Calculated properties

thermal ALD of rhodium on (111)-oriented rhodium by consecutive exposures to Rh(C2H4)2(acetylacetonate), CH3CH2I and H2, doses: 10 Pa for 2 s then 100 Pa for 10 s then 100 Pa for 10 s, with 5 s purges, acac: acetylacetonate by a mean-field microkinetic model on optB88-vdW//rev-vdW-DF2 (worse than guessing on published processes) (remark: this model missed its lab check; the model has no sink for the precursor's carbon, so any that stays limits growth; self-limited growth) -> net Rh growth per cycle (200 °C) 2.4 atoms/nm², net Rh growth per cycle (300 °C) 2.2 atoms/nm², net Rh growth per cycle (400 °C) 3.0 atoms/nm²